Computed values

orthorhombic InAgS2(100) slab, 3.5 Å slab by HSE → surface energy σ 0.30 J/m2
Ag4Al5 in I4/mmm, (100) surface, 17.1 Å film by HSE (remark: doubtful: it includes the strain energy of another functional's geometry) → surface energy σ 0.81 J/m2
YTi6Sn4 in R-3m, (10-11) surface, 9.6 Å film by HSE (remark: doubtful: it includes the strain energy of another functional's geometry) → surface energy σ 1.65 J/m2
Ga2AsSb in Pmn21, (100) surface, 6.2 Å film by PET-MAD-S 1.6+D3(BJ) (machine-learned potential) → surface energy σ 0.76 J/m2
FeAsTe(100) slab in P2_1/c, 11.2 Å slab by SevenNet-l3i5 (machine-learned potential) → surface energy σ 0.60 J/m2
Hg2NbF6 (mercury niobium fluoride) in P-31m, (10-10) facet, 8.7 Å slab by r²SCAN → surface energy σ 0.24 J/m2
CdTe (cadmium telluride) in Pnma, (110) facet, 7.9 Å slab by r²SCAN → surface energy σ 0.25 J/m2
LaAl2C2 (lanthanum aluminum carbide) in P-3m1, (10-11) facet, 5.5 Å slab by GGA-PBEsol → surface energy σ 1.39 J/m2
intermetallic MnAl5(10-10) slab in P-62m, 16.2 Å slab by DFT-LDA (remark: doubtful: it includes the strain energy of another functional's geometry) → surface energy σ 1.46 J/m2
hexagonal perovskite CoRbCl3(11-20) slab, 10.4 Å slab by r²SCAN+rVV10 (remark: doubtful: it includes the strain energy of another functional's geometry) → surface energy σ 0.24 J/m2
CoNiSi4 (cobalt nickel silicide) in Pmmn, (100) facet, 3.8 Å slab by GGA-PBEsol → surface energy σ 1.74 J/m2
WMo2Ge6 (tungsten molybdenum germanide) in Fmmm, (100) facet, 4.7 Å slab by MACE-MPA-0 (machine-learned potential) → surface energy σ 1.26 J/m2
intermetallic BaAu2InSn(110) slab in P4/nmm, 7.3 Å slab by WC (remark: doubtful: it includes the strain energy of another functional's geometry) → surface energy σ 0.86 J/m2
Rb2NaRhCl6 (rubidium sodium rhodium chloride) in P-3m1, (10-10) facet, 6.0 Å slab by DFT-LDA (remark: doubtful: it includes the strain energy of another functional's geometry) → surface energy σ 0.15 J/m2
RbMnVBr6 (rubidium manganese vanadium bromide) in P312, (11-20) facet, 13.3 Å slab by PET-OMat-S (machine-learned potential) → surface energy σ 0.08 J/m2
Cd2HgS2Se in Imm2, (010) surface, 8.4 Å film by GGA-PBEsol → surface energy σ 0.32 J/m2
Al3GaP2As2(11-20) slab in P3m1, 5.9 Å slab by HSE → surface energy σ 0.82 J/m2
Ta3V2Mo3 in Immm, (010) surface, 11.2 Å film by vdW-DF3-opt1 (remark: doubtful: it includes the strain energy of another functional's geometry) → surface energy σ 2.89 J/m2
intermetallic Mg3PtPd2Ga3(10-10) slab in P-62m, 18.0 Å slab by TM (remark: doubtful: it includes the strain energy of another functional's geometry) → surface energy σ 1.46 J/m2
RhCo5Ni in R3m, (11-20) surface, 6.3 Å film by PET-OMat-S (machine-learned potential) → surface energy σ 2.34 J/m2
Fe5Si in P-3m1, (10-10) surface, 10.2 Å film by HSE (remark: doubtful: it includes the strain energy of another functional's geometry) → surface energy σ 2.19 J/m2
BaAuO2 (barium gold oxide) in C2/m, (110) facet, 14.7 Å slab by r²SCAN+D3(BJ)-ATM (remark: doubtful: it includes the strain energy of another functional's geometry) → surface energy σ 1.28 J/m2
intermetallic MgYPd2(110) slab in P4/mmm, 9.5 Å slab by HSE (remark: doubtful: it includes the strain energy of another functional's geometry) → surface energy σ 0.97 J/m2
intermetallic RhPt8Al2(001) slab in C2/m, 17.7 Å slab by GGA-PBEsol → surface energy σ 2.05 J/m2
intermetallic La5RuSn2(010) slab in Pbam, 6.2 Å slab by GGA-PBEsol → surface energy σ 0.90 J/m2
intermetallic Fe4Ir(110) slab in I4/m, 13.7 Å slab by PET-OMat-S (machine-learned potential) → surface energy σ 2.55 J/m2
BaCaNi4Ge2 (barium calcium nickel germanide) in P-6m2, (11-20) facet, 8.1 Å slab by GGA-PBEsol → surface energy σ 1.26 J/m2
intermetallic MnFe4PtNi4(110) slab in P4mm, 7.2 Å slab by r²SCAN → surface energy σ 2.22 J/m2
YCu2As2 (yttrium copper arsenide) in P-3m1, (11-20) facet, 4.0 Å slab by r²SCAN → surface energy σ 0.86 J/m2
CoAsS(010) slab in Pmn2_1, 4.5 Å slab by GGA-PBEsol → surface energy σ 1.96 J/m2
Hf3Zr3GaBi2 in P-62m, (10-10) surface, 6.6 Å film by PET-MAD-S 1.6 (machine-learned potential) → surface energy σ 1.44 J/m2
Ti2Si in I4/mcm, (100) surface, 9.1 Å film by GGA-PBEsol → surface energy σ 2.90 J/m2